First-principles data

| compound | symmetry | system | theory | remark | result |
|---|---|---|---|---|---|
| FeH<sub>8</sub>Mg<sub>2</sub>Sr | #164 | holes in the valence band | r²SCAN + spin-orbit coupling | The holes are so heavy that they may hop rather than move in bands, which the calculation assumes | thermopower at 900 K for a doping level of 1e+18 cm⁻³ 903 μV/K; thermopower at 900 K for a doping level of 1e+19 cm⁻³ 705 μV/K; thermopower at 900 K for a doping level of 1e+20 cm⁻³ 507 μV/K; thermopower at 900 K for a doping level of 1e+21 cm⁻³ 309 μV/K |
| Mg<sub>5</sub>O<sub>6</sub>Zn | #12 | - | r2SCAN | - | ω<sub>LO</sub>,max 696 cm^-1 |
| Ga<sub>5</sub>LaNi<sub>2</sub> | #71 | - | r2SCAN | - | superconducting critical temperature T<sub>c</sub> at μ* = 0.10 0.25 K; superconducting critical temperature T<sub>c</sub> at μ* = 0.16 0.00 K |
| ordered Sn<sub>0.25</sub>Ge<sub>0.75</sub> | #115 | - | r2SCAN | may be too low, without LO-TO splitting | frequency of the highest phonon mode 267 cm^-1 |
| GdRbTe<sub>4</sub> | #125 | for T = 300 K | r²SCAN+rVV10 | - | frequency below which phonons contribute 50% of κ<sub>L</sub> 35 cm^-1; frequency below which phonons contribute 90% of κ<sub>L</sub> 76 cm^-1 |
| Ca2MgPtO6 | P21/c | at 600 K | r2SCAN | - | phonon frequency at 50% of cumulative κ<sub>lat</sub> (grain size 100 nm) 76 cm^-1; phonon frequency at 90% of cumulative κ<sub>lat</sub> (grain size 100 nm) 205 cm^-1 |
| SSc<sub>2</sub>Si | #166 | - | HSE06 + spin-orbit coupling | - | a-axis Seebeck coefficient α<sub>a</sub> (undoped, T = 300 K) -2 μV/K; a-axis Seebeck coefficient α<sub>a</sub> (undoped, T = 600 K) -4 μV/K; a-axis Seebeck coefficient α<sub>a</sub> (undoped, T = 900 K) -6 μV/K; Seebeck coefficient S<sub>c</sub> of the undoped material at 300 K -11 μV/K; Seebeck coefficient S<sub>c</sub> of the undoped material at 600 K -22 μV/K; Seebeck coefficient S<sub>c</sub> of the undoped material at 900 K -34 μV/K |
| Cs3Sr2UTe6 | C2/m | at 300 K | r²SCAN+rVV10 | - | κ<sub>ph</sub> ∥ a 1.3 W/(m K); lattice thermal conductivity κ<sub>l</sub> in the b direction 1.1 W/(m K); lattice thermal conductivity κ<sub>l</sub> in the c direction 1.2 W/(m K) |
| CoO<sub>4</sub>Te | #10 | - | r²SCAN+U+rVV10 | - | frequency of the highest phonon mode 738 cm^-1; frequency of the uppermost LO branch as q → 0 738 cm^-1; average phonon frequency 385 cm^-1; Debye characteristic temperature from the first moment of the phonon spectrum 738 K; maximum phonon gap width Δω<sub>max</sub> 21 cm^-1; vibrational energy at 0 K 71.5 meV/atom |
| Sr2N | R-3m | - | r2SCAN | - | energy below which phonons contribute half of the electrical resistivity at 77 K 13 meV |
| α-BeI<sub>2</sub> | - | conduction electrons | HSE06 + spin-orbit coupling | - | (S²σ/τ)_max at T = 300 K 7.0 ×10¹⁰ W/(m K² s); (S²σ/τ)_max at T = 600 K 18 ×10¹⁰ W/(m K² s); (S²σ/τ)_max at T = 900 K 35 ×10¹⁰ W/(m K² s) |
| BaS<sub>3</sub>Sr<sub>2</sub> | #164 | - | r²SCAN+rVV10 | - | calculated bandgap 2.63 eV |